## AuBaLaSe2Te (space group No. 63)
r2SCAN+rVV10 results
electric field gradient V_zz at Au: 5.61 ×10²¹ V/m²
asymmetry parameter η of the Au EFG tensor: 0.77
Au quadrupolar coupling magnitude: 74.2 MHz
highest zero-field quadrupole resonance frequency of the Au nuclei: 40.6 MHz